Relaxed structures from a DFT study of Co(Me-amd)2 adsorbed on Si-terminated CoSi2(111) precovered with 8.1 Cl per nm²

They can include metastable forms and reference structures, such as a clean host or a free molecule. Learned potentials proposed many of the starting structures, and made any amorphous part.

A slab (C8Cl12Co49H18N4Si96, net moment 1.7 μB), relaxed in rev-vdW-DF2 with the first 72 atoms held:
187
Lattice="13.1029 0 0 -6.5515 11.3475 0 0 0 30" pbc="T T F"
Si 4.368 0 6
Si 10.919 0 6
Si 1.092 1.891 6
Si 7.643 1.891 6
Si -2.184 3.783 6
Si 4.368 3.783 6
Si 1.092 5.674 6
Si 7.643 5.674 6
Si -2.184 7.565 6
Si 4.368 7.565 6
Si -5.46 9.456 6
Si 1.092 9.456 6
Co 2.184 0 6.772
Co 8.735 0 6.772
Co -1.092 1.891 6.772
Co 5.46 1.891 6.772
Co 2.184 3.783 6.772
Co 8.735 3.783 6.772
Co -1.092 5.674 6.772
Co 5.459 5.674 6.772
Co -4.368 7.565 6.772
Co 2.184 7.565 6.772
Co -1.092 9.456 6.772
Co 5.459 9.456 6.772
Si 0 0 7.544
Si 6.551 0 7.544
Si 3.276 1.891 7.544
Si 9.827 1.891 7.544
Si 0 3.783 7.544
Si 6.551 3.783 7.544
Si -3.276 5.674 7.544
Si 3.276 5.674 7.544
Si 0 7.565 7.544
Si 6.551 7.565 7.544
Si -3.276 9.456 7.544
Si 3.276 9.456 7.544
Si 2.184 0 9.088
Si 8.735 0 9.088
Si -1.092 1.891 9.088
Si 5.46 1.891 9.088
Si 2.184 3.783 9.088
Si 8.735 3.783 9.088
Si -1.092 5.674 9.088
Si 5.459 5.674 9.088
Si -4.368 7.565 9.088
Si 2.184 7.565 9.088
Si -1.092 9.456 9.088
Si 5.459 9.456 9.088
Co 0 0 9.861
Co 6.551 0 9.861
Co 3.276 1.891 9.861
Co 9.827 1.891 9.861
Co 0 3.783 9.861
Co 6.551 3.783 9.861
Co -3.276 5.674 9.861
Co 3.276 5.674 9.861
Co 0 7.565 9.861
Co 6.551 7.565 9.861
Co -3.276 9.456 9.861
Co 3.276 9.456 9.861
Si 4.368 0 10.633
Si 10.919 0 10.633
Si 1.092 1.891 10.633
Si 7.643 1.891 10.633
Si -2.184 3.783 10.633
Si 4.368 3.783 10.633
Si 1.092 5.674 10.633
Si 7.643 5.674 10.633
Si -2.184 7.565 10.633
Si 4.368 7.565 10.633
Si -5.46 9.456 10.633
Si 1.092 9.456 10.633
Si 3.254 1.883 12.136
Si 9.805 1.883 12.136
Si -0.021 3.774 12.136
Si 6.53 3.774 12.137
Si 3.254 5.665 12.136
Si 9.805 5.665 12.137
Si -0.021 7.556 12.136
Si 6.531 7.555 12.137
Si -3.297 9.447 12.137
Si 3.254 9.447 12.136
Si -0.021 11.339 12.137
Si 6.531 11.339 12.136
Co 1.063 1.883 13.016
Co 7.614 1.883 13.016
Co 4.339 3.774 13.017
Co 10.889 3.774 13.015
Co 1.063 5.665 13.016
Co 7.615 5.665 13.018
Co -2.213 7.556 13.016
Co 4.339 7.555 13.016
Co 1.063 9.447 13.016
Co 7.615 9.447 13.016
Co -2.213 11.339 13.016
Co 4.339 11.339 13.015
Si 5.448 1.884 13.546
Si 11.999 1.884 13.545
Si 2.172 3.775 13.546
Si 8.724 3.775 13.549
Si -1.104 5.666 13.546
Si 5.448 5.665 13.549
Si 2.172 7.557 13.547
Si 8.724 7.556 13.549
Si -1.104 9.448 13.547
Si 5.448 9.448 13.543
Si -4.379 11.339 13.547
Si 2.172 11.34 13.546
Si 1.934 1.881 15.294
Si 8.485 1.881 15.296
Si -1.345 3.772 15.294
Si 5.21 3.771 15.297
Si 1.933 5.662 15.294
Si 8.484 5.662 15.3
Si -1.345 7.553 15.296
Si 5.208 7.552 15.294
Si -4.616 9.444 15.295
Si 1.932 9.446 15.294
Si -1.343 11.336 15.295
Si 5.209 11.337 15.29
Co -0.231 1.883 15.614
Co 6.322 1.882 15.614
Co 3.046 3.773 15.617
Co 9.595 3.773 15.62
Co -0.232 5.663 15.613
Co 6.319 5.664 15.621
Co -3.508 7.555 15.62
Co 3.044 7.556 15.62
Co -0.233 9.446 15.617
Co 6.322 9.445 15.609
Co -3.507 11.339 15.618
Co 3.045 11.339 15.615
Si 4.149 1.886 16.618
Si 10.699 1.884 16.621
Si 0.871 3.778 16.615
Si 7.423 3.776 16.632
Si -2.404 5.667 16.631
Si 4.145 5.669 16.627
Si 0.868 7.558 16.616
Si 7.421 7.562 16.623
Si -2.405 9.452 16.628
Si 4.148 9.453 16.608
Si -5.684 11.342 16.61
Si 0.871 11.341 16.618
Cl 4.133 1.877 18.698
Cl 10.656 1.866 18.704
Cl 0.825 3.792 18.699
Cl 7.378 3.765 18.708
Cl -2.454 5.655 18.707
Cl 4.086 5.656 18.709
Cl 0.794 7.528 18.694
Cl 7.373 7.546 18.704
Cl -2.455 9.448 18.707
Cl 4.129 9.48 18.69
Cl -5.767 11.327 18.691
Cl 0.809 11.33 18.702
H 1.992 1.981 20.525
H 5.097 7.624 20.7
H 1.854 9.373 20.66
H -4.934 9.381 20.839
H 9.037 0.91 20.909
H -0.855 2.935 20.878
H 2.521 7.877 21.352
C 2.045 1.698 21.588
C 2.302 8.93 21.562
H -3.726 10.427 21.611
H 2.989 1.166 21.75
C 5.175 7.84 21.779
C -4.698 9.933 21.764
C 0.867 0.862 21.946
C 3.53 9.679 21.95
C 9.076 0.584 21.963
C -0.796 2.689 21.952
H 6.221 7.702 22.079
N 4.768 9.189 22.098
N -5.742 10.879 22.074
H 8.099 0.141 22.218
N -0.375 1.326 22.174
H 2.046 2.626 22.177
Co 5.476 10.936 22.153
N 3.599 10.997 22.195
H 4.566 7.101 22.327
H 11.313 2.837 22.393
H -0.103 3.403 22.43
H 1.553 8.989 22.368
H 9.221 1.473 22.592
H -4.596 9.204 22.582

A slab (C8Cl12Co49H18N4Si96, net moment 1.6 μB), relaxed in rev-vdW-DF2 with the first 72 atoms held:
187
Lattice="13.1029 0 0 -6.5515 11.3475 0 0 0 30" pbc="T T F"
Si 4.368 0 6
Si 10.919 0 6
Si 1.092 1.891 6
Si 7.643 1.891 6
Si -2.184 3.783 6
Si 4.368 3.783 6
Si 1.092 5.674 6
Si 7.643 5.674 6
Si -2.184 7.565 6
Si 4.368 7.565 6
Si -5.46 9.456 6
Si 1.092 9.456 6
Co 2.184 0 6.772
Co 8.735 0 6.772
Co -1.092 1.891 6.772
Co 5.46 1.891 6.772
Co 2.184 3.783 6.772
Co 8.735 3.783 6.772
Co -1.092 5.674 6.772
Co 5.459 5.674 6.772
Co -4.368 7.565 6.772
Co 2.184 7.565 6.772
Co -1.092 9.456 6.772
Co 5.459 9.456 6.772
Si 0 0 7.544
Si 6.551 0 7.544
Si 3.276 1.891 7.544
Si 9.827 1.891 7.544
Si 0 3.783 7.544
Si 6.551 3.783 7.544
Si -3.276 5.674 7.544
Si 3.276 5.674 7.544
Si 0 7.565 7.544
Si 6.551 7.565 7.544
Si -3.276 9.456 7.544
Si 3.276 9.456 7.544
Si 2.184 0 9.088
Si 8.735 0 9.088
Si -1.092 1.891 9.088
Si 5.46 1.891 9.088
Si 2.184 3.783 9.088
Si 8.735 3.783 9.088
Si -1.092 5.674 9.088
Si 5.459 5.674 9.088
Si -4.368 7.565 9.088
Si 2.184 7.565 9.088
Si -1.092 9.456 9.088
Si 5.459 9.456 9.088
Co 0 0 9.861
Co 6.551 0 9.861
Co 3.276 1.891 9.861
Co 9.827 1.891 9.861
Co 0 3.783 9.861
Co 6.551 3.783 9.861
Co -3.276 5.674 9.861
Co 3.276 5.674 9.861
Co 0 7.565 9.861
Co 6.551 7.565 9.861
Co -3.276 9.456 9.861
Co 3.276 9.456 9.861
Si 4.368 0 10.633
Si 10.919 0 10.633
Si 1.092 1.891 10.633
Si 7.643 1.891 10.633
Si -2.184 3.783 10.633
Si 4.368 3.783 10.633
Si 1.092 5.674 10.633
Si 7.643 5.674 10.633
Si -2.184 7.565 10.633
Si 4.368 7.565 10.633
Si -5.46 9.456 10.633
Si 1.092 9.456 10.633
Si 0.001 0.001 12.134
Si 6.554 0 12.134
Si 3.277 1.892 12.133
Si 9.829 1.892 12.134
Si 0 3.784 12.133
Si 6.554 3.784 12.134
Si -3.275 5.675 12.134
Si 3.277 5.676 12.134
Si 0.001 7.567 12.134
Si 6.553 7.566 12.135
Si -3.275 9.457 12.134
Si 3.276 9.458 12.135
Co 4.373 0.009 13.018
Co 10.925 0.009 13.019
Co 1.098 1.9 13.017
Co 7.651 1.899 13.018
Co -2.178 3.792 13.018
Co 4.374 3.792 13.016
Co 1.096 5.684 13.017
Co 7.649 5.683 13.019
Co -2.179 7.575 13.019
Co 4.372 7.574 13.019
Co -5.454 9.465 13.02
Co 1.098 9.465 13.02
Si 5.46 1.888 13.542
Si 12.01 1.888 13.546
Si 2.183 3.781 13.54
Si 8.735 3.779 13.547
Si -1.095 5.672 13.546
Si 5.458 5.671 13.547
Si 2.182 7.562 13.549
Si 8.734 7.562 13.55
Si -1.093 9.453 13.547
Si 5.458 9.453 13.547
Si -4.369 11.344 13.547
Si 2.183 11.344 13.549
Si 0.656 1.133 15.287
Si 7.21 1.133 15.289
Si 3.932 3.026 15.282
Si 10.483 3.026 15.289
Si 0.655 4.918 15.286
Si 7.21 4.918 15.29
Si -2.621 6.81 15.292
Si 3.93 6.809 15.29
Si 0.656 8.7 15.293
Si 7.207 8.7 15.291
Si -2.621 10.589 15.289
Si 3.931 10.591 15.292
Co 5.015 1.115 15.603
Co 11.566 1.117 15.612
Co 1.738 3.009 15.599
Co 8.291 3.008 15.612
Co -1.54 4.902 15.61
Co 5.014 4.901 15.611
Co 1.737 6.791 15.614
Co 8.29 6.792 15.616
Co -1.538 8.684 15.611
Co 5.013 8.682 15.61
Co -4.814 10.574 15.613
Co 1.74 10.574 15.616
Si 2.829 1.115 16.611
Si 9.379 1.112 16.628
Si -0.447 3.005 16.598
Si 6.1 3 16.599
Si 2.824 4.889 16.613
Si 9.378 4.892 16.627
Si -0.451 6.785 16.621
Si 6.1 6.784 16.613
Si -3.725 8.678 16.628
Si 2.826 8.673 16.628
Si -0.451 10.567 16.619
Si 6.102 10.568 16.614
Cl 2.857 1.19 18.691
Cl 9.407 1.151 18.71
Cl 6.114 3.017 18.677
Cl -0.411 3.067 18.676
Cl 2.845 4.894 18.694
Cl 9.397 4.927 18.709
Cl -0.438 6.842 18.699
Cl 6.131 6.854 18.697
Cl -3.7 8.726 18.706
Cl 2.85 8.7 18.707
Cl -0.42 10.586 18.697
Cl 6.12 10.575 18.7
H 12.396 1.046 20.715
H 6.496 5.038 20.721
H 5.297 0.919 20.813
H 0.5 5.133 20.797
H 4.251 6.405 20.861
H -4.993 11.008 20.86
H 6.645 1.744 21.621
H -0.846 4.32 21.622
C 5.586 1.465 21.725
C -0.626 1.555 21.688
H 11.68 2.305 21.746
H 7.22 3.756 21.719
C 6.424 4.508 21.683
C 0.215 4.597 21.717
C 1.971 0.025 21.817
C 0.729 2.157 21.839
C 5.069 3.905 21.834
C 3.825 6.036 21.81
H 2.768 6.328 21.836
N 1.872 1.46 21.939
N 4.736 2.612 21.909
Co 2.899 3.031 21.912
N 1.063 3.45 21.909
N 3.925 4.601 21.928
H -3.525 11.078 21.86
H 12.319 0.797 22.47
H 6.59 5.248 22.481
H 5.487 0.778 22.581
H 0.32 5.293 22.565
H 4.34 6.545 22.645
H -5.111 10.862 22.641

A slab (C8Cl12Co49H18N4Si96, net moment 1.7 μB), relaxed in rev-vdW-DF2 with the first 72 atoms held:
187
Lattice="13.1029 0 0 -6.5515 11.3475 0 0 0 30" pbc="T T F"
Si 4.368 0 6
Si 10.919 0 6
Si 1.092 1.891 6
Si 7.643 1.891 6
Si -2.184 3.783 6
Si 4.368 3.783 6
Si 1.092 5.674 6
Si 7.643 5.674 6
Si -2.184 7.565 6
Si 4.368 7.565 6
Si -5.46 9.456 6
Si 1.092 9.456 6
Co 2.184 0 6.772
Co 8.735 0 6.772
Co -1.092 1.891 6.772
Co 5.46 1.891 6.772
Co 2.184 3.783 6.772
Co 8.735 3.783 6.772
Co -1.092 5.674 6.772
Co 5.459 5.674 6.772
Co -4.368 7.565 6.772
Co 2.184 7.565 6.772
Co -1.092 9.456 6.772
Co 5.459 9.456 6.772
Si 0 0 7.544
Si 6.551 0 7.544
Si 3.276 1.891 7.544
Si 9.827 1.891 7.544
Si 0 3.783 7.544
Si 6.551 3.783 7.544
Si -3.276 5.674 7.544
Si 3.276 5.674 7.544
Si 0 7.565 7.544
Si 6.551 7.565 7.544
Si -3.276 9.456 7.544
Si 3.276 9.456 7.544
Si 2.184 0 9.088
Si 8.735 0 9.088
Si -1.092 1.891 9.088
Si 5.46 1.891 9.088
Si 2.184 3.783 9.088
Si 8.735 3.783 9.088
Si -1.092 5.674 9.088
Si 5.459 5.674 9.088
Si -4.368 7.565 9.088
Si 2.184 7.565 9.088
Si -1.092 9.456 9.088
Si 5.459 9.456 9.088
Co 0 0 9.861
Co 6.551 0 9.861
Co 3.276 1.891 9.861
Co 9.827 1.891 9.861
Co 0 3.783 9.861
Co 6.551 3.783 9.861
Co -3.276 5.674 9.861
Co 3.276 5.674 9.861
Co 0 7.565 9.861
Co 6.551 7.565 9.861
Co -3.276 9.456 9.861
Co 3.276 9.456 9.861
Si 4.368 0 10.633
Si 10.919 0 10.633
Si 1.092 1.891 10.633
Si 7.643 1.891 10.633
Si -2.184 3.783 10.633
Si 4.368 3.783 10.633
Si 1.092 5.674 10.633
Si 7.643 5.674 10.633
Si -2.184 7.565 10.633
Si 4.368 7.565 10.633
Si -5.46 9.456 10.633
Si 1.092 9.456 10.633
Si 0 0.001 12.134
Si 6.553 0.001 12.134
Si 3.277 1.893 12.134
Si 9.828 1.893 12.135
Si 0 3.784 12.135
Si 6.552 3.783 12.134
Si -3.274 5.675 12.135
Si 3.275 5.675 12.134
Si 0.001 7.566 12.134
Si 6.552 7.566 12.134
Si -3.274 9.456 12.134
Si 3.276 9.457 12.134
Co 4.374 0.009 13.017
Co 10.925 0.009 13.019
Co 1.096 1.901 13.018
Co 7.649 1.901 13.019
Co -2.178 3.792 13.02
Co 4.372 3.791 13.019
Co 1.096 5.683 13.02
Co 7.649 5.682 13.019
Co -2.178 7.574 13.02
Co 4.372 7.574 13.019
Co -5.455 9.464 13.017
Co 1.097 9.465 13.018
Si 5.458 1.888 13.547
Si 12.008 1.889 13.548
Si 2.181 3.779 13.549
Si 8.735 3.779 13.549
Si 5.458 5.67 13.546
Si 2.181 7.562 13.548
Si 8.734 7.561 13.548
Si -1.093 9.453 13.547
Si 5.457 9.453 13.546
Si -4.369 11.345 13.539
Si 2.182 11.345 13.546
Si -1.094 5.67 13.551
Si 0.655 1.133 15.286
Si 7.209 1.137 15.29
Si 3.93 3.026 15.289
Si 10.484 3.027 15.294
Si 0.654 4.916 15.294
Si 7.207 4.916 15.29
Si -2.62 6.808 15.294
Si 3.928 6.806 15.289
Si 0.655 8.699 15.291
Si 7.204 8.696 15.286
Si -2.62 10.591 15.285
Si 3.93 10.591 15.289
Co 5.014 1.118 15.613
Co 11.565 1.117 15.614
Co 1.736 3.008 15.614
Co 8.291 3.01 15.614
Co -1.538 4.901 15.616
Co 5.012 4.899 15.607
Co 1.735 6.79 15.613
Co 8.289 6.791 15.612
Co -1.538 8.684 15.613
Co 5.01 8.681 15.612
Co -4.815 10.57 15.598
Co 1.737 10.575 15.61
Si 2.824 1.106 16.602
Si 9.377 1.109 16.625
Si -0.45 2.999 16.624
Si 6.101 3.003 16.615
Si 2.825 4.891 16.624
Si 9.376 4.894 16.63
Si -0.451 6.786 16.63
Si 6.099 6.783 16.611
Si -3.728 8.678 16.615
Si 2.823 8.676 16.616
Si -0.45 10.569 16.615
Si 6.103 10.564 16.606
Cl 2.82 1.1 18.685
Cl 9.401 1.144 18.705
Cl -0.427 3.045 18.706
Cl 6.139 3.065 18.693
Cl 2.854 4.929 18.706
Cl 9.4 4.939 18.706
Cl -0.436 6.827 18.706
Cl 6.118 6.792 18.695
Cl -3.72 8.733 18.697
Cl 2.814 8.716 18.696
Cl -0.409 10.605 18.699
Cl 6.158 10.599 18.688
H 4.954 8.541 20.519
H 5.132 1.123 20.605
H 1.923 2.844 20.72
H 7.898 7.55 20.85
H 11.986 1.142 20.856
H -2.033 9.509 20.873
H 4.55 2.567 21.462
H 10.755 0.1 21.595
C 4.74 1.493 21.565
C 4.924 8.818 21.585
C 11.732 0.575 21.766
C 1.876 2.614 21.798
H 3.995 9.37 21.764
C 3.503 0.751 21.936
C 7.761 7.771 21.923
C 6.125 9.626 21.932
C -2.072 9.83 21.928
N 2.27 1.253 22.086
H 0.842 2.764 22.133
N 7.359 9.139 22.146
Co -5.013 10.866 22.131
N 6.208 10.955 22.064
H 4.908 7.886 22.168
H -1.091 10.26 22.188
N -3.136 10.778 22.158
H 5.521 1.334 22.324
H 2.514 3.335 22.336
H 7.016 7.064 22.324
H 8.715 7.585 22.433
H 11.635 1.29 22.598
H -2.233 8.94 22.551
